Computed values

[r2SCAN ΔSCF on r2SCAN+rVV10 geometries] hydroxylated α-Al2O3(0001), with 15.3 bridging OH per nm², Al atom (in C2H6Al; bonded to 2 C, and to 2 O of the surface) of the adsorbed product of the step O-SiMe3* + AlMe3 → O-AlMe2* + SiMe4 (earlier: SiMe3(NMe2) binds at O-H and loses NMe2 as HNMe2), coverage 0.73 per nm² (remark: its lab check passed, but had no case like this; its calibration, in a metal, may not carry over; the product may have lower forms): Al 2p3/2 XPS peak position on a binding-energy scale zeroed at the adsorbate-free surface's vacuum level and calibrated with one measured line = 77.24 eV